First-principles data

Au$_{5}$Cu$_{4}$Al (P4/mmm), $\mathrm{Pd_{Au}}$ (next to 2 Au and 8 Cu), sublattice concentration 1/20; GGA-PBEsol; energy of substitution -0.20 eV